r2SCAN predicts that Hf2OsZn (Fm-3m) has a total magnetic moment per atom of 0.0 μ_B/atom.
r2SCAN+U gives Ba2MnScO5 (#26) a maximum local moment m_max of 3.27 μ_B, a magnetization of 0.00 T and an energetic preference for ferromagnetism over the lowest-lying alternative ordering of -9.9 meV per magnetic atom.